formula & space group & case & functional & remark & result \\
\hline
CePtSi & I41md, tetragonal & (100)-oriented surface, film thickness 8.1 Å & DFT-r2SCAN & - & WF 3.56 eV \\
MgCo & Fd-3m, cubic & N_i^{0} defect, Mg-rich environment, 24 atoms per supercell & DFT-PBEsol & - & ΔEf -0.40 eV \\
Mg3RhCu2 & P-3m1, trigonal & (10-10)-oriented surface, film thickness 7.6 Å & r2SCAN+D3(BJ)-ATM & - & E_surf 1.47 J m⁻² \\
hexagonal zinc telluride & P63mc, hexagonal & Pd_Zn defect, 1/18 substitution & DFT-r2SCAN & - & unit-cell parameter a 4.295 Å; unit cell dimension c 7.129 Å; avg. dopant–NN distance (4 neighbors) 2.638 Å; volume change per atom -0.402 % \\
Ti6ZnBi & P-6m2 & Sb substituting for Bi, 1 in 6 & DFT-r2SCAN & - & ΔE_sub -1.27 eV \\
Mg2Sc3Cu & P4/mmm, tetragonal & Ag_Mg defect, 1/8 substitution & r2SCAN+SOC & - & D(E) averaged from about 0.4 eV below to about 0.4 eV above EF 0.848 states/eV per atom \\
Sr3Fe3Si2SbO14 & P321, trigonal & Ni_Fe defect, 1/6 substitution & DFT-PBEsol & not the ground state & total magnetic moment per cell 28 Bohr magnetons; largest local spin magnetic moment μ_spin 3.731 Bohr magnetons \\
In4AlP2As3 & Cm, monoclinic & (010)-oriented surface, film thickness 4.2 Å & DFT-HSE06 & - & E_surf 0.51 J m⁻² \\
Zr3TaTe8 & R-3m, rhombohedral & - & rVV10 & - & D(E) averaged from about 0.4 eV below to about 0.4 eV above EF 0.466 states/eV per atom; Hill shear modulus 12.85 GPa; Hill-averaged Young's modulus 33.52 GPa; C11 67.76 GPa; C12 16.97 GPa; C13 13.09 GPa \\
TaRhP & Pnma, orthorhombic & S_P defect, 1/8 substitution & DFT-HSE06 & - & ΔE_sub 1.56 eV \\
Zr3TiO8 & I-42m, tetragonal & Vac_Zr^{0} defect (8-fold site), 24-atom supercell, referenced to the pure elements & DFT-r2SCAN & - & ΔEf 17.51 eV \\
Ba6CaMg & - & (100)-cut slab, ~10 Å thick ({110} of the parent tetragonal lattice), outermost Ca replaced by Y & DFT-HSE06 & - & WF 2.46 eV \\
YSeF (yttrium fluoroselenide) & P4/nmm, tetragonal & Cl_F defect, 1/16 substitution & DFT-HSE06 & - & computed largest spacing between adjacent energy levels near the Fermi level 1.873 eV; computed gap between the highest occupied and lowest unoccupied levels 1.873 eV \\
LiCrGe2O6 & C2/c, monoclinic & (010)-oriented surface, film thickness 8.5 Å & PBEsol+U & - & largest local spin magnetic moment μ_spin 2.963 Bohr magnetons \\
Hf3S4SeTe & Cm, monoclinic & Sb_Se defect, 1/4 substitution & HSE06+D3(BJ) & - & computed gap between the highest occupied and lowest unoccupied levels 0.000 eV \\
W3MoC4 & - & (100)-cut slab, ~7 Å thick ({11-20} of the parent hexagonal lattice), outermost Mo replaced by V & DFT (LDA) & doubtful & D(E) averaged from about 0.2 eV below to about 0.2 eV above EF 0.508 states/eV per atom \\